DFT results

scalar-relativistic LDA gives a free pair of neutral helium and oxygen atoms (lowest-lying state found, measured from the free-atom dissociation limit) (remark: not checked against measurements) a V(r = 2 Å) of 0.002 eV, a V(r = 2.2 Å) of -0.026 eV and a V(r = 2.4 Å) of -0.029 eV.
scalar-relativistic LDA predicts that a free pair of neutral technetium and cesium atoms (lowest-lying state found, measured from the free-atom dissociation limit) (remark: not checked against measurements) has a V(r = 2.4 Å) of -1.018 eV and a V(r = 2.6 Å) of -1.240 eV.